Calculations on the initial uptake of (cyclopentadienyl)tris(dimethylamido)hafnium after the inhibitor iodoethane (100 Pa; a layer with a one-molecule gap in each cell wherever it stays) on bare Ru(0001) versus amorphous HfO2 with 6.7 OH per nm² (precursor at 10 Pa) with transition-state theory on r2SCAN+rVV10 (no better than guessing on published processes) (remark: this method missed its lab check on sticking probabilities; first steps on ideal surfaces, not a film's selectivity; one patch of a glass that a learned potential made; this approach missed its lab check on selectivity; uptake on Ru(0001) may be too high) yield a log10 of the uptake rate on Ru(0001) over that on HfO2 (150 °C) of 0.0, a log10 of the uptake rate on Ru(0001) over that on HfO2 (250 °C) of 0.6 and a log10 of the uptake rate on Ru(0001) over that on HfO2 (350 °C) of 1.8.